4H-SiC (P63mc) with Mg on 2.78% of the C sites (1.3×10²¹ cm⁻³), periodic array of neutral dopants, site beside 4 Si (quasi-cubic), at the undoped r2SCAN lattice, site symmetry 1, no spin-orbit coupling / r2SCAN (remark: not checked against measurements; another form is close in energy, and other methods may prefer it) / calculated mean energy of the lowest impurity band in the gap (above the valence band edge): 1.48 eV / calculated bottom of the lowest impurity band in the gap (above the valence band edge): 1.25 eV / calculated top of the lowest impurity band in the gap (above the valence band edge): 1.64 eV / filling of the lowest impurity band in the gap: 100 % / share on Mg of the lowest impurity band in the gap: 5 % / share on Mg's neighbors of the lowest impurity band in the gap: 41 %
Cl_O defect in amorphous InGaZnO4 with a low mass density of 4.75 g cm⁻³, O site originally coordinated by Ga (1.80 Å) and two Zn (1.91 and 2.10 Å) / r2SCAN (remark: a learned potential made the glass; not checked against measurements; one site in one model) / Fermi level, counted upwards from the conduction band minimum, at which the ion takes two electrons and parts into a neutral O vacancy and a distant ion (charge +1): 0.43 eV
bare Pd(111), C atom (bonded to O and Mo, and to 2 Pd of the surface) of intact adsorbed Mo(CO)6, coverage 0.95 per nm² / PBEsol ΔSCF on r²SCAN+rVV10 geometries (remark: its lab check passed, but had no case like this; at best metastable, as a reacted form is lower) / core-level C 1s binding energy (from the Fermi level, calibrated to one measured line): 285.61 eV
P substituting for Ni in amorphous Ni50Zr50, sample mean, one value per site / r2SCAN (remark: this method missed its lab check; a learned potential made the glass; only 2 sites gave a value; sites were chosen for an easy hop of the host's atom) / activation energy of the vacancy hop relative to Ni's own (barrier difference less binding): 0.54 eV
oxidation by H2O2(aq) combined with F⁻ of the germanium-silicon bond in the GeH3-SiH3 cluster used to model SiGe, microsolvated by 3 additional waters, 1 M etchant with its components preassociated, oxidation via a stepwise route / ωB97M-V/SMD//B3LYP-D4 (remark: this method missed its lab check; no saddle was found, so a constrained structure stands in for it) / electronic energy of the second transition state relative to the separated reactants (Ge-Si breaks): 19.7 kJ/mol / electronic energy of the third transition state relative to the separated reactants (Si-O forms): 15.4 kJ/mol
InAs (F-43m), in tension along [210], other stresses relaxed / r2SCAN / lowest phonon frequency (over a small supercell's wavevectors without the translations, negative if imaginary, at 20% tensile strain): 1.13 THz
amorphous In-Ga-Zn oxide (In:Ga:Zn = 4:2:3), O atom (bonded to 1 In, 1 Ga and 1 Zn; 3.23 Å from the defect) at an O vacancy with one H 3.7 Å away (charge -1; as H on metal; the missing O was bonded to 1 In, 1 Ga and 2 Zn; the metals nearest to the vacant site are Zn at 1.6 Å, In at 2.0 Å, In at 2.2 Å, Zn at 2.3 Å and Ga at 3.0 Å) / HSE06 on r²SCAN geometries (remark: such values missed their lab check; a learned potential made the glass; it may ionize in a larger cell; metals trap two of the electrons, and in HSE06 such forms are almost never as stable as charge +1) / quadrupole coupling C_Q of ¹⁷O: 6.06 MHz
amorphous GeSe2, reaction Ge-Se + H2O → Ge-OH + H-Se of one molecule with one Ge-Se bond, at one 2.34 Å bond picked for a low transition state, with the attacked Ge bonded to 4 Se, and the leaving Se to 2 Ge at an angle of 103° to the bond, in the product / r²SCAN+rVV10 (remark: a learned potential made the glass) / Bader charge of the attacked Ge: 1.39 e / Bader charge of the leaving Se: -0.18 e / Bader charge of the molecule's O: -1.24 e / Bader charge of the transferred H: -0.01 e
AlN(10-10) with one OH on each surface Al atom and one H on each surface N atom, surface Al atom (bonded to 3 N, and to 2 F of the adsorbate; 1.6 Å below the adsorbate-free surface's top heavy atom) beside reacted WF6 (turned into F6OW (with O from the slab, on Al)), 1.08 nm⁻² coverage / HSE06 ΔSCF on r²SCAN+rVV10 geometries (remark: its lab check passed, but had no case like this; the surface is metastable, as it has a lower form; other products may be lower) / core-level Al 2p3/2 binding-energy shift (relative to the substrate's own line): 1.00 eV
clean Ti(0001), O atom (in C3H7O; bonded to C, and to 3 Ti of the surface) of reacted iPrOH (split into C3H7O (on Ti) and H (on Ti)), 0.84 nm⁻² coverage / r²SCAN on r²SCAN+rVV10 geometries (remark: other products may be lower) / Bader charge of O (ground state): -1.27 e / Bader charge of O (with the core hole, counting its charge): -0.79 e / adsorbate's gain of Bader electrons with the core hole (which overstates the charge transfer): 0.42
cubic ordered Ga0.25Al0.75P (P-43m, cubic), Mo in an interstitial position, chemically ordered alloy / DD-RSH-CAM (remark: a lower state may be missing; a further charge may be stable; a charge may not be stable; this method missed its lab check) / highest stable charge: 3 e
thermal ALD of Ni2Al3 on Al-terminated Ni2Al3(10-11) from Ni(acac)2, then Al(CH3CH(CH2)CH3)3, doses: 10 Pa for 2 s then 100 Pa for 10 s, with 5 s purges, acac: acetylacetonate / a mean-field microkinetic model on optB88-vdW//rev-vdW-DF2 (worse than guessing on published processes) (remark: this model missed its lab check; the precursor already loosens a ligand as it lands; the model has no sink for the precursor's carbon, so any that stays limits growth; no growth of Ni2Al3, with solid Al2O3 favoured; that may be false, as this functional puts deposition too far uphill; the co-reactant alone keeps depositing its own metal) / net Al growth per cycle (100 °C): 0.00 atoms/nm² / net Ni growth per cycle (100 °C): 0.00 atoms/nm²
Zr(cyclo[C(CH2)CHCHCHCH])(CH3O)(MeCp)(CH3) adsorbed on Si-terminated ZrSi2(021) (axes c < a < b) / r²SCAN+rVV10//rev-vdW-DF2 (remark: the same calculation in rev-vdW-DF2 missed its lab check) / formation energy (against Zr(s), CH4(g), H2O(g) and H2(g)): 11.67 eV
Si-O bond breaking by F⁻(aq) in SiO2 modeled as a Si(OSiH3)(OH)2-OSiH3 cluster, extra explicit waters: 4, etchant: 1 M, mechanism: associative / ωB97M-V/SMD//B3LYP-D4 (remark: this method missed its lab check) / gas-phase electronic part of the Gibbs energy barrier at 25 °C: -102.2 kJ/mol / continuum solvation part of the Gibbs energy barrier at 25 °C: 84.0 kJ/mol / zero-point part of the Gibbs energy barrier at 25 °C: 14.4 kJ/mol / thermal enthalpy part of the Gibbs energy barrier at 25 °C: -5.2 kJ/mol / entropic (-TΔS) part of the Gibbs energy barrier at 25 °C: 68.4 kJ/mol
H/Si(100)-(2×1) at 1 ML coverage (one H on each dimerized Si), band of the C-N stretch of N bonded to C and Mo (mixed with the Mo-N stretch of N bonded to C and Mo; the 3rd highest in wavenumber of 3 such; 2 modes per cell) at the reacting site after the step Si-H* + Mo(NtBu)2(NMe2)2 → Si-Mo(NtBu)2(NMe2)* + HNMe2, 1.2 nm² supercell / rev-vdW-DF2 (remark: not checked against measurements; the product may have lower forms) / infrared intensity (per cell, field normal to the surface): 0.0 km/mol
β-Si3N4(0001) terminated with 6.0 NH2 and 6.0 NH groups per nm², reaction N-Ti(NMe2)3* + N2H4 → N-Ti(NMe2)2(NHNH2)* + HNMe2 (co-reactant's ligand exchange; following N-H* + Ti(NMe2)4 → N-Ti(NMe2)3* + HNMe2; the grafted Ti is bonded to one NH of the surface), 1.50 nm² surface cell / RPBE//r²SCAN+rVV10 (remark: not checked against measurements) / adsorption energy before reaction (negative if bound): 0.29 eV / reaction energy (from the separated reactants to the separated products): -0.42 eV / reaction energy (from the separated reactants to the separated products, at the best site found): -0.51 eV / reaction energy (from the separated reactants to the adsorbed products, before desorption): 0.80 eV / desorption energy of the gaseous product: -1.22 eV